DFT results

indium phosphide (InP) in #216, substitutional As on the In site at the P-core 90° Shockley partial, Burgers vector 1/6⟨112⟩, line along ⟨110⟩, glide plane (111), core structure: glide set, with the double-period reconstruction, one defect per 16.7 Å of line
functional: HSE06 on r²SCAN geometries
remark: not checked against measurements
most stable charge state at the dislocation core with the Fermi level at mid-gap: 0.00 e
equilibrium charge state q in the bulk for E$_F$ = E$_{VBM}$ + E$_g$/2: 1 e
0/-2 charge-state transition energy at the dislocation core, referenced to the bulk valence band edge: 1.07 eV
charge transition level ε(+2/+1) in the bulk, relative to the VBM: 0.63 eV
charge transition level ε(+1/0) in the bulk, relative to the VBM: 0.91 eV

Ru atom inserted into amorphous Sc$_2$O$_3$, E$_F$ at midgap
functional: r²SCAN+rVV10 on r²SCAN geometries
remark: not checked against measurements; a learned potential made the glass
minimum-energy charge state q: 2 e

Mg interstitial in hydrogenated amorphous silicon carbonitride (a-SiCN:H, 21 at.% H), E$_F$ at midgap
functional: r2SCAN meta-GGA
remark: not checked against measurements; the glass is a bond-switching model; no lower charge was tried; the guest binds to a flaw of the glass in some cells
minimum-energy charge state q: 0.00 e

GaAs in F-43m, Se on As's site at the As core of the 90° Shockley partial, Burgers vector 1/6⟨112⟩, line along ⟨110⟩, glide plane (111), core structure: glide set, with the double-period reconstruction, one defect per 16.0 Å of line
functional: HSE06 on r²SCAN geometries
remark: not checked against measurements
most stable charge state at the dislocation core with the Fermi level at mid-gap: -1 e
equilibrium charge state q in the bulk for E$_F$ = E$_{VBM}$ + E$_g$/2: 1 e

Ir atom inserted into amorphous GeS$_2$, E$_F$ at midgap
functional: r2SCAN meta-GGA
remark: not checked against measurements; a learned potential made the glass; no lower charge was tried; the guest binds to a flaw of the glass in some cells
minimum-energy charge state q: -1 e

La atom inserted into amorphous Zr$_2$Al$_2$O$_7$, E$_F$ at midgap
functional: DD-PBE0 on r²SCAN geometries
remark: not checked against measurements; a learned potential made the glass
minimum-energy charge state q: 3 e

an extra Pt atom in hydrogenated amorphous silicon carbonitride (SiCN:H) with 39% H, Fermi level at mid-gap
functional: DD-PBE0 on r²SCAN geometries
remark: not checked against measurements; the glass is a bond-switching model
minimum-energy charge state q: 0.00 e

boron phosphide (BP) in #216, Cu interstitial at the P-core 30° Shockley partial dislocation, Burgers vector 1/6⟨112⟩, line along ⟨110⟩, glide plane (111), core structure: glide set, with its core atoms paired along the line, one defect per 12.8 Å of line
functional: HSE06 on r²SCAN geometries
remark: not checked against measurements
most stable charge state at the dislocation core with the Fermi level at mid-gap: -1 e
equilibrium charge state q in the bulk for E$_F$ = E$_{VBM}$ + E$_g$/2: 1 e

silicon (Si) in #227, Al dopant on the Si lattice site at the Shockley partial with 90° between its line and Burgers vector, Burgers vector 1/6⟨112⟩, line along ⟨110⟩, glide plane (111), core structure: glide set, with the single-period reconstruction, one defect per 15.4 Å of line
functional: HSE06 on r²SCAN geometries
remark: not checked against measurements
most stable charge state at the dislocation core with the Fermi level at mid-gap: -1 e
equilibrium charge state q in the bulk for E$_F$ = E$_{VBM}$ + E$_g$/2: -1 e
0/-1 charge-state transition energy at the dislocation core, referenced to the bulk valence band edge: 0.16 eV

Rh atom inserted into amorphous TiSi$_2$O$_6$, E$_F$ at midgap
functional: r2SCAN meta-GGA
remark: not checked against measurements; a learned potential made the glass
minimum-energy charge state q: 1 e

silicon carbide (SiC) in #186, substitutional Mo on the Si site at the C core of the basal 30° Shockley partial dislocation, 4H polytype, Burgers vector 1/3⟨1-100⟩, line along ⟨11-20⟩, glide plane (0001), core structure: glide set, with its core atoms paired along the line, one defect per 12.3 Å of line
functional: HSE06 on r²SCAN geometries
remark: not checked against measurements
most stable charge state at the dislocation core with the Fermi level at mid-gap: 0.00 e
equilibrium charge state q in the bulk for E$_F$ = E$_{VBM}$ + E$_g$/2: 0.00 e
+1/0 charge-state transition energy at the dislocation core, referenced to the bulk valence band edge: 1.11 eV
0/-1 charge-state transition energy at the dislocation core, referenced to the bulk valence band edge: 1.83 eV
charge transition level ε(+2/+1) in the bulk, relative to the VBM: 0.54 eV
charge transition level ε(+1/0) in the bulk, relative to the VBM: 1.19 eV

an extra Sr atom in amorphous HfO2, Fermi level at mid-gap
functional: DD-PBE0 on r²SCAN geometries
remark: not checked against measurements; a learned potential made the glass
minimum-energy charge state q: 2 e

Ge atom inserted into amorphous Si$_4$O$_5$N$_2$, E$_F$ at midgap
functional: HSE06 on r²SCAN geometries
remark: not checked against measurements; a learned potential made the glass; no lower charge was tried
minimum-energy charge state q: 0.00 e

Co atom inserted into amorphous ZrSiO$_4$, E$_F$ at midgap
functional: DD-PBE0 on r²SCAN geometries
remark: not checked against measurements; a learned potential made the glass
minimum-energy charge state q: 2 e

an extra Ta atom in amorphous Si3N4, Fermi level at mid-gap
functional: DD-PBE0 on r²SCAN geometries
remark: not checked against measurements; a learned potential made the glass; the guest binds to a flaw of the glass in some cells
minimum-energy charge state q: 1 e

aluminum nitride (AlN) in #186, substitutional In on the Al site at a perfect basal ⟨a⟩ screw dislocation, Burgers vector 1/3⟨11-20⟩, line along ⟨11-20⟩, core structure: shuffle set, in the middle of a six-membered ring, one defect per 12.4 Å of line
functional: HSE06 on r²SCAN geometries
remark: not checked against measurements
most stable charge state at the dislocation core with the Fermi level at mid-gap: 0.00 e
equilibrium charge state q in the bulk for E$_F$ = E$_{VBM}$ + E$_g$/2: 0.00 e
+1/0 charge-state transition energy at the dislocation core, referenced to the bulk valence band edge: 0.30 eV
0/-2 charge-state transition energy at the dislocation core, referenced to the bulk valence band edge: 4.70 eV